DFT results

Compound	Case	Functional	Remark	Transition-state Bader charge of the reacting Si atom [e]	Transition-state Bader charge of the reacting Mo atom [e]
amorphous SiO₂ with 4.1 OH/nm²	reaction O-[C5H13O2Si]* + MoOCl4 → O-MoCl4(O[C5H13O2Si])* at a full inhibitor layer of trimethoxy(propyl)silane (bound by Si(nPr)(OMe)3 + H* → SiC5H13O2* + CH4O; 2.8 per nm²), less one molecule per cell,, in-plane cell area 1.45 nm²	r2SCAN+rVV10	an unconfirmed saddle; one patch of a glass that a learned potential made; the slab has a lower form	3.18	2.41